Calculated properties

With DFT (r2SCAN), we obtain for tetragonal AgPdY2 (110) (P4/mmm) (5.0 Å thick) a surface formation energy of 1.0 J m-2.